DFT results

cadmium titanium oxide [#33] by r2SCAN -> crystal density 6.27 g/cc, energy above the convex hull of competing phases 26 meV/atom, E_coh per atom 5.38 eV per atom [experimental value: CdTiO3 (perovskite type, Pnma): density 6.33 g/cm³ (X-ray cell volume)]
strontium nitrate [#205] by r2SCAN+rVV10 -> crystal density 3.08 g/cc, energy above the convex hull of competing phases -354 meV/atom, E_coh per atom 4.41 eV per atom [experimental value: density 2.99 g/cm³ (cubic, single crystal, 298 K)]
MgZr₆N₈ [#225], (100) face by r2SCAN -> r2SCAN molecular adsorption energy of H₂ -0.22 eV
InGa₄Sb₅ [#36] by HSE06 -> average volume per atom 30 A^3/atom
CsPr₃CTe₃ [#176] by r2SCAN+rVV10 -> bulk modulus 12 GPa
Cs4Na3CaSbTe3 [P21/m] by G0W0@r2SCAN -> calculated G0W0 band gap 2.68 eV
Co₉Ti₃Si₁₆B₂O₅₀ [#8] by r2SCAN+U+rVV10 -> heat of formation -2.6 eV per atom
Rb₂Ba₄Nb₁₁O₂₂ [#139] by r2SCAN -> magnetization M 0.0 Bohr magnetons per atom